* Ti3TaNbRu5 in Pm: DFT-LDA calculated band gap 0.00 eV